Calculations on TlAuI3 in C2/m with r²SCAN yield a r2SCAN band gap without spin-orbit coupling of 0.69 eV.